Calculated properties

When the gas-phase ion-pair formation e⁻ + WO2H(OiPr) → WO2H⁻ + OiPr⁺ (rearranged) + e⁻ is calculated with r2SCAN-D4//ωB97X-D3(BJ) (remark: not checked against measurements; a ground state's spin is unsure), the thermochemical threshold energy at 0 K is 8.69 eV.
We ran PBEsol on r2SCAN+rVV10 geometries on a free-standing (101) slab of tetragonal (P42/nmc) HfO₂ with 5 cation layers (reference cell for hkl: 3.6 × 3.6 × 5.2 Å, adsorbate loading per face: 3 NH₃ per 45 Å²) (remark: not checked against measurements; it may have no barrier to the lower form; only metastable) and found that its surface energy (mean of both faces, relative to the crystal and free NH3 at 0 K) is 0.2 J/m2, its energy relative to the bulk monoclinic (P21/c) phase and free NH3 at 0 K is 187.7 meV per cation and its energy change from the bare film (per NH3 taken up, negative if favorable) is -0.979 eV.
When the surface reaction cyclo[CH₂CH₂CHCHCH](ads) → CpH(ads) + H(ads) on Hf/N-terminated HfN(100) is calculated with harmonic transition-state theory on RPBE//rev-vdW-DF2 (remark: the program warned about an electronic state), the log10 of the forward rate constant in s⁻¹ (200 °C) is 4.2, the log10 of the forward rate constant in s⁻¹ (300 °C) is 5.8, the log10 of the forward rate constant in s⁻¹ (400 °C) is 7.0 and the log10 of the backward rate constant in s⁻¹ (300 °C, per site at unit coverages) is 4.7.
When the 11 O atoms (those within 4 Å of the defect) at interstitial H (charge -1; as H on metal; nearest metals In at 1.8 Å, In at 2.1 Å, Zn at 2.9 Å, In at 3.4 Å and In at 3.5 Å) in a-InGaZnO₄ (low density, 5.53 g/cc) is calculated with DFT (r2SCAN) (remark: not checked against measurements; a learned potential made the glass; usually not the lowest form at this charge; without the cell's charged background, about 0.2 eV higher per unit of positive charge), the mean initial-state O 1s binding-energy shift (relative to the same atoms without the defect) is -0.17 eV.
When the gas-phase ion-pair formation e⁻ + c-C4HF7 → c-C4F7⁺ + H⁻ + e⁻ (parent molecule: heptafluorocyclobutane) is calculated with r2SCAN-D4//ωB97X-D3(BJ) (remark: not checked against measurements), the thermochemical threshold energy at 0 K is 13.43 eV.
We ran RPBE//rev-vdW-DF2 on the reaction SiH2SiH2* → 2 SiH2* on Si-terminated MnP-type RhSi(011) (axes b < a < c) and found that its activation barrier from the adsorbed reactant is 0.48 eV.
We ran hybrid DFT (HSE06) on Fe on Si's site in diamond cubic Si (Fd-3m) (in its lowest form at each charge) (remark: the spin is unsure) and found that its lowest principal value of the elastic dipole (positive if it expands the crystal) (charge 0) is -4.2 eV, its middle principal value of the elastic dipole (positive if it expands the crystal) (charge 0) is 4.1 eV and its highest principal value of the elastic dipole (positive if it expands the crystal) (charge 0) is 4.4 eV.
We ran r2SCAN+rVV10 on wurtzite AlN with Ca on 16.7% of the cation sites and Zr on 16.7% of the cation sites (stress-free, one quasi-random Al32Ca8Zr8N48 cell, uniform polarization reversal through the layered hexagonal structure) and found that its volume per cation site (at the transition state) is 23.22 Å³, its c/a ratio (at the transition state) is 1.279 and its theoretical band gap (at the transition state) is 1.0 eV.
When the first transition state of the Si-N bond-breaking wet-etch reaction of Si(NH₂)₂(OH)-NHSiH₃ (SiN_x cluster model) with aqueous OH⁻ (3 further explicit waters, etchant at 1 mol/L, associative path; at this point: Si-O forms) is calculated with ωB97M-V/SMD//B3LYP-D4, the Si-N Wiberg bond order (bond to the leaving group) is 0.70, the intrinsic atomic orbital charge on the central Si is 1.75 e, the intrinsic atomic orbital charge on the leaving N is -1.20 e and the Si-O Wiberg bond order (forming bond) is 0.19.
We ran r2SCAN+rVV10 on an unsupported 5-cation-layer (111) slab cleaved from ferroelectric o-Hf₀.₅Zr₀.₅O₂ (Pca21) (P ∥ c, alternating Hf/Zr planes, 4 HF(ads)/45 Å² on each face) (remark: not checked against measurements; some molecules are loosely bound and turn easily; sensitive to the arrangement of H; the k-mesh can miss a band edge) and found that its electron affinity (from the bulk band edge, polarization's positive face) is 1.11 eV and its electron affinity (from the bulk band edge, polarization's negative face) is 4.35 eV.
When a rearranged model of NH₂- and NH-bearing amorphous Si₃N₄ with HF adsorbed at an areal density of 5.2 nm⁻² (surface unit cell of 1.16 nm²) is calculated with HSE06//r2SCAN+rVV10 (remark: a rebuilt layer, which a real surface needn't reach; one patch of a glass that a learned potential made), the shift of the vacuum level from the unmodified surface (against the potential deep in the slab) is 0.27 eV.
We ran rev-vdW-DF2 on CH₂C(CH)O* on Ir(111) and found that its net Bader charge on the adsorbate is -0.36 e, its work function change on adsorption (one adsorbate per 1.03 nm²) is 0.29 eV and its highest harmonic wavenumber of the adsorbate is 3005 cm-1.
We ran ωB97X-D3(BJ) on gaseous La(iPrCp)⁺ (doublet, rearranged, cation of: (isopropylcyclopentadienyl)lanthanum) and found that its zero-point energy is 4.609 eV.
We ran ωB97M-V//ωB97X-D3(BJ) on gaseous ZnMeBr (name: bromo(methyl)zinc) and found that its vertical ionization energy is 10.41 eV.
When an isolated pair of neutral As and Ir atoms (lowest electronic state found, relative to the separate atoms) is calculated with scalar-relativistic Hartree-Fock (remark: not checked against measurements), the interaction energy (0.35 Å apart) is 8722.8 eV, the interaction energy (0.4 Å apart) is 5968.1 eV, the interaction energy (0.45 Å apart) is 4212.7 eV, the interaction energy (0.5 Å apart) is 3019.3 eV, the interaction energy (0.6 Å apart) is 1576.8 eV and the interaction energy (0.7 Å apart) is 877.7 eV.
When an O atom (neighbours Ga at 1.81 Å (which has 4 O), Ga at 1.87 Å (5 O), Zn at 2.13 Å (4 O); 2.39 Å from the defect) at interstitial H (charge 0; as H on metal; nearest metals Zn at 1.8 Å, Zn at 1.9 Å, Zn at 2.8 Å, Zn at 3.1 Å and Ga at 3.3 Å) in amorphous Ga-Zn-O with Ga:Zn = 2:1 is calculated with DFT (r2SCAN) (remark: a learned potential made the glass; this form is never the stable one in HSE06), the net s spin on the atom (in its PAW sphere) is 0.004 electrons and the net p spin on the atom (in its PAW sphere) is 0.050 electrons.